{"compound": "orthorhombic ORhY3", "space_group": "Pnma", "system": "spin-orbit: if heavy", "method": "r2SCAN", "resistivity at 300 K of a square wire 8 nm wide in r2SCAN, with any correction for spin-orbit coupling [μΩ cm]": 224.9}